In-Zn-O in the amorphous phase (In:Zn at. ratio 1:5), O atom (of a hydroxyl; neighbours Zn at 2.01 Å (which has 4 O), Zn at 2.06 Å (4 O), In at 2.17 Å (5 O); H at 0.999 Å; 1.0 Å from the defect) at an O vacancy holding two H (charge +2; as one H on metal and a hydroxyl; the missing O was bonded to 4 Zn; nearest metals Zn at 1.9 Å, Zn at 2.0 Å, Zn at 2.2 Å, Zn at 2.4 Å and Zn at 2.7 Å)
functional: r2SCAN ΔSCF
remark: a learned potential made the glass; without the cell's charged background, about 0.2 eV higher per unit of positive charge
O 1s XPS binding energy shift vs. the mean over O atoms in the defect-free film: 1.50 eV

clean Ir(111), O atom (bonded to 3 Ir of the surface) of the adsorbed product of the step MoO2Cl2 → MoOCl2* + O*, coverage 0.98 per nm²
functional: RPBE ΔSCF on r2SCAN+rVV10 geometries
remark: not checked against measurements; the product may have lower forms
ΔBE(O 1s) vs. O bonded to Mo in MoO₂Cl₂(g) (adsorbate-free surface work function Φ added): -2.65 eV

alpha-quartz SiO2 in P3221, Ga on Si's site next to interstitial Na, charge 0, atom: O with 1 Si at 1.59 Å, 1 Ga at 1.85 Å and 1 Na at 2.16 Å, 1.8 Å from the defect
functional: PBEsol ΔSCF on r2SCAN geometries
remark: such values missed their lab check
O 1s core-level shift (CLS) referenced to the ideal bulk crystal: -1.00 eV

amorphous In-Zn oxide (In:Zn = 1:2), O atom (of a hydroxyl; neighbours Zn at 1.96 Å (which has 4 O), Zn at 2.00 Å (5 O), In at 2.20 Å (6 O); H at 0.993 Å; 0.99 Å from the defect) at two interstitial H from a split H2 (charge 0; as one H on metal and a hydroxyl; the metals nearest to either H are Zn at 1.6 Å, Zn at 2.4 Å, Zn at 2.4 Å, Zn at 2.5 Å and In at 2.6 Å)
functional: HSE06 ΔSCF on r2SCAN geometries
remark: a learned potential made the glass
O 1s XPS binding energy shift vs. the mean over O atoms in the defect-free film: 1.56 eV

amorphous Ga-Zn oxide (Ga:Zn = 5:1), O atom (of a hydroxyl; neighbours Ga at 1.90 Å (which has 4 O), Zn at 1.97 Å (4 O); H at 1.032 Å; 1.03 Å from the defect) at interstitial H (charge +1; as a hydroxyl; nearest metals Ga at 2.3 Å, Zn at 2.3 Å, Ga at 2.7 Å, Ga at 3.0 Å and Ga at 3.6 Å)
functional: r2SCAN ΔSCF
remark: a learned potential made the glass; without the cell's charged background, about 0.2 eV higher per unit of positive charge
O 1s XPS binding energy shift vs. the mean over O atoms in the defect-free film: 0.62 eV

non-crystalline HfO₂ layer over a non-crystalline InGa₃Zn₂O₈ underlayer, O atom (bonded to 1 H at 0.97 Å, 1 Ga at 1.91 Å and 1 Zn at 1.92 Å; bonded to the added H; 1.5 Å into the amorphous InGa3Zn2O8 from the interface) at Al on Ga's site with added H (charge +1; 1.4 Å into the amorphous InGa3Zn2O8 from the interface) in a stack
functional: HSE06 ΔSCF
remark: atoms' shifts narrowly missed their lab check; one small model of the interface
oxygen 1s binding energy minus its average over the interior of the amorphous InGa₃Zn₂O₈ lacking the defect: 1.15 eV

amorphous In-Ga-Zn oxide (In:Ga:Zn = 1:4:1), random atom, defect-free
functional: LAK ΔSCF on r2SCAN geometries
remark: not checked against measurements; a learned potential made the glass
highest O 1s core-level shift among 64 sites, relative to the mean O 1s binding energy of the defect-free film: 1.09 eV
1σ spread of the O 1s core-level binding-energy shift over 64 sites: 0.44 eV
mean O 1s binding-energy shift of the 12 sites coordinated by 2 Ga and 1 Zn, referenced to the mean for O in the defect-free film: -0.02 eV
O 1s ⟨ΔEb⟩ over the 14 sites with bonds to 3 Ga (zero at the mean O binding energy of the film without defects): 0.07 eV
mean O 1s binding-energy shift of the 3 sites coordinated by 3 Ga and 1 Zn, referenced to the mean for O in the defect-free film: 0.20 eV
mean O 1s binding-energy shift of the 15 sites coordinated by 1 In and 2 Ga, referenced to the mean for O in the defect-free film: -0.10 eV

amorphous indium gallium zinc oxide with an atomic ratio of In:Ga:Zn = 3:2:1, O atom (neighbours Ga at 1.84 Å (which has 4 O), Ga at 1.86 Å (4 O), Zn at 2.13 Å (4 O), In at 2.62 Å (6 O)), defect-free, quenched sample 3
functional: LAK ΔSCF on r2SCAN geometries
remark: not checked against measurements; a learned potential made the glass
O 1s XPS binding energy shift vs. the mean over O atoms in the defect-free film: 0.52 eV

amorphous indium gallium zinc oxide with an atomic ratio of In:Ga:Zn = 4:2:3, hydroxyl's O at interstitial H (charge +1)
functional: r2SCAN ΔSCF
remark: a learned potential made the glass; without the cell's charged background, about 0.2 eV higher per unit of positive charge; some sites aren't minima in HSE06; some sites include a lasting rearrangement of the glass
ΔEB(O 1s) relative to the O average in the defect-free film (mean of 24 sites): 1.39 eV
O 1s core-level shift (CLS) from the mean O 1s BE of the defect-free film, minimum across 24 sites: 0.64 eV
highest O 1s core-level shift among 24 sites, relative to the mean O 1s binding energy of the defect-free film: 1.94 eV
O 1s ⟨ΔEb⟩ over the 4 sites with bonds to 3 In (zero at the mean O binding energy of the film without defects): 1.58 eV

amorphous ZrO2 on amorphous SiO2, O atom (bonded to 1 Si at 1.64 Å and 2 Zr at 2.08 to 2.75 Å; 3.5 Å from the defect's centre; 0.9 Å into the amorphous SiO2 from the interface) at interstitial H (charge +1; 2.0 Å into the amorphous SiO2 from the interface) in a stack
functional: PBEsol ΔSCF on HSE06 geometries
remark: atoms' shifts narrowly missed their lab check; one small model of the interface; includes this model's interface dipole
oxygen 1s binding energy minus its average over the interior of the amorphous ZrO₂ lacking the defect: 0.88 eV
O 1s initial-state shift with respect to the average binding energy in the interior of the amorphous ZrO₂ without the defect: 0.17 eV
core-hole screening part of the oxygen 1s XPS peak shift from the mean position inside the defect-free amorphous ZrO₂ layer: 0.71 eV

amorphous indium gallium zinc oxide with an atomic ratio of In:Ga:Zn = 5:1:3, hydroxyl's O at interstitial H (charge -1; with two electrons trapped on metals)
functional: LAK ΔSCF on r2SCAN geometries
remark: a learned potential made the glass; without the cell's charged background, about 0.2 eV higher per unit of positive charge; most sites may ionize in a larger cell; some sites aren't minima in HSE06; most sites include a lasting rearrangement of the glass; most sites are probably less stable than at charge +1
ΔEB(O 1s) relative to the O average in the defect-free film (mean of 26 sites): 1.25 eV
O 1s core-level shift (CLS) from the mean O 1s BE of the defect-free film, minimum across 26 sites: 0.35 eV
highest O 1s core-level shift among 26 sites, relative to the mean O 1s binding energy of the defect-free film: 2.14 eV
mean O 1s binding-energy shift of the 10 sites coordinated by 2 In and 1 Zn, referenced to the mean for O in the defect-free film: 1.19 eV
O 1s ⟨ΔEb⟩ over the 4 sites with bonds to 3 In (zero at the mean O binding energy of the film without defects): 1.18 eV

hexagonal La₂O₃, Bi_{La} center, charge +2, on the O site with 4 La at 2.37 to 2.45 Å, atom: O with 1 Bi at 2.21 Å and 5 La at 2.65 to 3.25 Å, 2.2 Å from the defect
functional: r2SCAN ΔSCF
remark: such values missed their lab check
oxygen 1s core-electron binding energy minus its value at the same site in the defect-free lattice: 0.91 eV
O 1s core-level binding energy shift relative to the average over O sites in the perfect crystal: 0.65 eV
initial-state term of ΔEB(O 1s) (defective minus perfect crystal, same site): 1.10 eV
final-state term of the O 1s CLS (referenced to the equivalent site in the defect-free bulk): -0.19 eV

In-Zn-O in the amorphous phase (In:Zn at. ratio 1:3), O atom (neighbours Zn at 1.94 Å (which has 4 O), Zn at 1.96 Å (4 O), Zn at 2.01 Å (4 O), Zn at 2.01 Å (3 O); 2.4 Å from the defect) at an O vacancy (charge 0; the missing O was bonded to 2 In and 1 Zn; nearest metals Zn at 1.2 Å, In at 1.9 Å, In at 2.1 Å, Zn at 3.2 Å and Zn at 3.4 Å)
functional: LAK ΔSCF on r2SCAN geometries
remark: not checked against measurements; a learned potential made the glass
O 1s XPS binding energy shift vs. the mean over O atoms in the defect-free film: 0.17 eV

distorted, bare (100) slab of cubic TaN, O atom (bonded to H and C, and to Ta of the surface) of intact adsorbed CF3COOH, coverage 0.65 per nm²
functional: r2SCAN ΔSCF on r2SCAN+rVV10 geometries
remark: not checked against measurements; the thin slab distorts; the surface is metastable, as it has a lower form; the slab is probably too thin, so it may be 0.4 eV off
O 1s CLS with the bare substrate's work function added, vs. gaseous CF₃COOH (O site bonded to H and C): -4.74 eV
initial-state part of the O 1s shift (relative to O bonded to H and C in gaseous CF3COOH, after adding the adsorbate-free surface's work function): -1.57 eV
final-state (screening) part of the O 1s shift (relative to O bonded to H and C in gaseous CF3COOH, after adding the adsorbate-free surface's work function): -3.17 eV

low-density amorphous InGaZnO₄ (5.53 g/cm³), O atom (of a hydroxyl; neighbours Ga at 2.01 Å (which has 5 O), Zn at 2.02 Å (5 O), Ga at 2.21 Å (5 O); H at 0.976 Å; 0.98 Å from the defect) at two interstitial H from a split H2 (charge 0; as one H on metal and a hydroxyl; the metals nearest to either H are Zn at 1.6 Å, Ga at 2.4 Å, Zn at 2.5 Å, Ga at 2.6 Å and Zn at 2.7 Å)
functional: LAK ΔSCF on r2SCAN geometries
remark: a learned potential made the glass
O 1s XPS binding energy shift vs. the mean over O atoms in the defect-free film: 1.49 eV

non-crystalline Al₂O₃ layer over a non-crystalline In₃GaZn₂O₈ underlayer, O atom (bonded to 1 H at 1.00 Å, 2 In at 2.18 to 2.30 Å and 1 Al at 2.23 Å; bonded to the added H and Al; 6.7 Å into the amorphous In3GaZn2O8 from the interface) at Al on In's site with added H (charge +1; 6.9 Å into the amorphous In3GaZn2O8 from the interface) in a stack
functional: r2SCAN ΔSCF on HSE06 geometries
remark: atoms' shifts narrowly missed their lab check; one small model of the interface
oxygen 1s binding energy minus its average over the interior of the amorphous In₃GaZn₂O₈ lacking the defect: 1.56 eV

In-Ga-O in the amorphous phase (In:Ga at. ratio 2:1), O atom (neighbours Ga at 1.90 Å (which has 5 O), In at 2.10 Å (4 O), In at 2.25 Å (6 O); 2.46 Å from the defect) at an O vacancy with one H 4.1 Å away (charge -1; as H on metal; the missing O was bonded to 1 In and 2 Ga; the metals nearest to the vacant site are In at 1.6 Å, In at 1.6 Å, In at 2.9 Å, In at 3.2 Å and Ga at 3.5 Å)
functional: LAK ΔSCF on r2SCAN geometries
remark: not checked against measurements; a learned potential made the glass; metals trap two of the electrons, and in HSE06 such forms are almost never as stable as charge +1; without the cell's charged background, about 0.2 eV higher per unit of positive charge
O 1s XPS binding energy shift vs. the mean over O atoms in the defect-free film: -1.17 eV

α-Al₂O₃, La_{Al}–Si_{Al}, charge +1, atom: O with 1 Si at 1.81 Å and 3 Al at 1.89 to 2.07 Å, 1.8 Å from the defect
functional: PBEsol ΔSCF on r2SCAN geometries
remark: such values missed their lab check
O 1s core-level shift (CLS) referenced to the ideal bulk crystal: 0.57 eV

SiO₂/GaN (polar faces), O atom (bonded to 1 H at 0.97 Å, 1 Si at 1.69 Å and 1 Ga at 1.95 Å; bonded to the added H; 2.9 Å into the amorphous SiO2 from the interface at the N face (000-1) of GaN) at interstitial H (charge +1; 3.4 Å into the amorphous SiO2 from the interface at the N face (000-1) of GaN) in a stack
functional: HSE06 ΔSCF
remark: atoms' shifts narrowly missed their lab check; one small model of the interface
oxygen 1s binding energy minus its average over the interior of the amorphous SiO₂ lacking the defect: 2.27 eV

amorphous Al2O3 on amorphous InGaZn4O7, O atom (bonded to 2 Al at 1.79 to 1.81 Å and 1 Zn at 1.92 Å; bonded to the added Zn; 5.2 Å into the amorphous Al2O3 from the interface) at Zn on Al's site (charge -1; 5.2 Å into the amorphous Al2O3 from the interface) in a stack
functional: HSE06 ΔSCF
remark: atoms' shifts narrowly missed their lab check; one small model of the interface
ΔBE (O 1s, same atom, with defect minus without): -1.15 eV

a-In₂O₃, O atom (of those within 4 Å) whose 1s level changes most at an O vacancy (charge 0)
functional: HSE06 ΔSCF on r2SCAN geometries
remark: not checked against measurements; a learned potential made the glass; most sites may ionize in a larger cell; some sites aren't minima in HSE06; some sites include a lasting rearrangement of the glass
ΔEB(O 1s) relative to the O average in the defect-free film (mean of 21 sites): 0.04 eV
O 1s core-level shift (CLS) from the mean O 1s BE of the defect-free film, minimum across 21 sites: -0.34 eV
highest O 1s core-level shift among 21 sites, relative to the mean O 1s binding energy of the defect-free film: 0.55 eV
1σ spread of the O 1s core-level binding-energy shift over 21 sites: 0.29 eV
O 1s ⟨ΔEb⟩ over the 8 sites with bonds to 3 In (zero at the mean O binding energy of the film without defects): -0.10 eV
O 1s ⟨ΔEb⟩ over the 13 sites with bonds to 4 In (zero at the mean O binding energy of the film without defects): 0.12 eV

amorphous In-Zn oxide (In:Zn = 2:1), O atom (neighbours In at 2.15 Å (which has 6 O), In at 2.16 Å (5 O), In at 2.22 Å (6 O), Zn at 2.39 Å (5 O)), defect-free, quenched sample 5
functional: LAK ΔSCF on r2SCAN geometries
remark: not checked against measurements; a learned potential made the glass
O 1s XPS binding energy shift vs. the mean over O atoms in the defect-free film: -0.45 eV

amorphous indium gallium zinc oxide with an atomic ratio of In:Ga:Zn = 5:1:6, O atom (neighbours Ga at 1.86 Å (which has 4 O), Zn at 2.03 Å (3 O), In at 2.15 Å (6 O), Zn at 2.45 Å (5 O); 3.5 Å from the defect) at an O vacancy with one H 3.7 Å away (charge -1; as H on metal; the missing O was bonded to 2 In and 2 Zn; the metals nearest to the vacant site are Zn at 1.8 Å, In at 2.0 Å, Zn at 2.3 Å, In at 2.7 Å and In at 3.4 Å)
functional: r2SCAN ΔSCF
remark: not checked against measurements; a learned potential made the glass; it may ionize in a larger cell; metals trap two of the electrons, and in HSE06 such forms are almost never as stable as charge +1; without the cell's charged background, about 0.2 eV higher per unit of positive charge
O 1s XPS binding energy shift vs. the mean over O atoms in the defect-free film: -0.44 eV

TaN(001)/a-Al₂O₃/TaN(001) MIM structure with 4.8 added oxygen atoms per nm², O atom (bonded to 3 Al at 1.79 to 1.97 Å; 2.6 Å from the defect's centre; 3.8 Å into the amorphous Al2O3 from the electrode's outer plane) at F on O's site (2.1 Å into the amorphous Al2O3 from the electrode's outer plane) in a stack
functional: LAK ΔSCF on r2SCAN geometries
remark: atoms' shifts narrowly missed their lab check; one small model of the interface; the stack has a lower, rebuilt form
ΔBE (O 1s, same atom, with defect minus without): 0.33 eV

amorphous indium gallium zinc oxide with an atomic ratio of In:Ga:Zn = 2:3:1, O atom (neighbours Ga at 1.89 Å (which has 4 O), Zn at 1.93 Å (3 O), In at 2.24 Å (5 O), In at 2.32 Å (5 O); 3.08 Å from the defect) at an O vacancy with one H 6.0 Å away (charge -1; as H on metal; the missing O was bonded to 1 In and 2 Ga; the metals nearest to the vacant site are In at 2.0 Å, Zn at 2.3 Å, Ga at 2.5 Å, Ga at 3.0 Å and In at 3.1 Å)
functional: LAK ΔSCF on r2SCAN geometries
remark: not checked against measurements; a learned potential made the glass; it may ionize in a larger cell; metals trap two of the electrons, and in HSE06 such forms are almost never as stable as charge +1; without the cell's charged background, about 0.2 eV higher per unit of positive charge
O 1s XPS binding energy shift vs. the mean over O atoms in the defect-free film: 0.83 eV

SiO2 on Si0.75Ge0.25(110) strained to Si, O atom (bonded to 2 Si at 1.62 Å with an angle of 132°; 3.3 Å from the defect's centre; 2.4 Å into the amorphous SiO2 from the interface) at a Si dangling bond (backed by three Si, a centre of the Pb family) with added F (charge 0; 0.1 Å into the Si0.75Ge0.25 from the interface) in a stack
functional: PBEsol ΔSCF on HSE06 geometries
remark: atoms' shifts narrowly missed their lab check; one small model of the interface
oxygen 1s binding energy minus its average over the interior of the amorphous SiO₂ lacking the defect: -0.36 eV
O 1s initial-state shift with respect to the average binding energy in the interior of the amorphous SiO₂ without the defect: -0.11 eV
core-hole screening part of the oxygen 1s XPS peak shift from the mean position inside the defect-free amorphous SiO₂ layer: -0.25 eV

amorphous indium gallium zinc oxide with an atomic ratio of In:Ga:Zn = 4:1:1, O atom (of a hydroxyl; neighbours Zn at 2.12 Å (which has 5 O), In at 2.18 Å (5 O), In at 2.34 Å (6 O); H at 0.987 Å; 0.99 Å from the defect) at interstitial H (charge +1; as a hydroxyl; nearest metals In at 2.5 Å, Zn at 2.5 Å, In at 2.6 Å, In at 2.8 Å and In at 3.0 Å)
functional: r2SCAN ΔSCF
remark: a learned potential made the glass; without the cell's charged background, about 0.2 eV higher per unit of positive charge
O 1s XPS binding energy shift vs. the mean over O atoms in the defect-free film: 1.92 eV

monoclinic HfO2(010) between W(110) electrodes with 5.6 more O per nm², O atom (bonded to 2 Hf at 1.95 to 1.99 Å and 1 W at 2.15 Å; 2.0 Å from the defect's centre; 2.2 Å into the monoclinic HfO2(010) from the electrode's outer plane) at an O vacancy (3.9 Å into the monoclinic HfO2(010) from the electrode's outer plane) in a stack
functional: r2SCAN ΔSCF
remark: atoms' shifts narrowly missed their lab check; one small model of the interface; includes a wider rearrangement of the stack
ΔBE (O 1s, same atom, with defect minus without): 0.20 eV

m-HfO₂, Y_{Hf}–Cuᵢ, charge 0, atom: O with 1 Cu at 1.96 Å, 2 Hf at 2.11 to 2.12 Å and 1 Y at 2.32 Å, 2.0 Å from the defect
functional: r2SCAN ΔSCF
remark: such values missed their lab check
oxygen 1s core-electron binding energy minus its value at the same site in the defect-free lattice: 0.12 eV
O 1s core-level binding energy shift relative to the average over O sites in the perfect crystal: -0.12 eV
initial-state term of ΔEB(O 1s) (defective minus perfect crystal, same site): 0.30 eV
final-state term of the O 1s CLS (referenced to the equivalent site in the defect-free bulk): -0.18 eV

HfO₂-on-silicon system with (001) substrate orientation, O atom (bonded to 2 Si at 1.66 to 1.67 Å with an angle of 142°; 1.7 Å from the defect's centre; 0.1 Å into the amorphous HfO2 from the interface) at a Si dangling bond (backed by two Si and one O) (charge 0; spin moment 1 μB; 0.5 Å into the Si from the interface) in a stack
functional: r2SCAN ΔSCF on HSE06 geometries
remark: atoms' shifts narrowly missed their lab check; one small model of the interface; the mean of any spin-split line
oxygen 1s binding energy minus its average over the interior of the amorphous HfO₂ lacking the defect: 0.97 eV

amorphous In-Ga oxide (In:Ga = 1:1), O atom (neighbours Ga at 1.93 Å (which has 4 O), In at 2.12 Å (4 O), In at 2.18 Å (5 O), In at 2.42 Å (6 O); 2.65 Å from the defect) at an O vacancy with one H 4.3 Å away (charge -1; as H on metal; the missing O was bonded to 1 In and 2 Ga; the metals nearest to the vacant site are Ga at 1.6 Å, Ga at 1.7 Å, In at 1.8 Å, Ga at 2.7 Å and Ga at 4.2 Å)
functional: r2SCAN ΔSCF
remark: not checked against measurements; a learned potential made the glass; metals trap two of the electrons, and in HSE06 such forms are almost never as stable as charge +1; without the cell's charged background, about 0.2 eV higher per unit of positive charge
O 1s XPS binding energy shift vs. the mean over O atoms in the defect-free film: 0.40 eV

non-crystalline HfO₂ layer over a non-crystalline In₂O₃ underlayer, O atom (bonded to 3 In at 2.03 to 2.16 Å; 3.0 Å from the defect's centre; 4.2 Å into the amorphous In2O3 from the interface) at an O vacancy (charge 0; 1.3 Å into the amorphous In2O3 from the interface) in a stack
functional: HSE06 ΔSCF
remark: atoms' shifts narrowly missed their lab check; one small model of the interface
ΔBE (O 1s, same atom, with defect minus without): -0.01 eV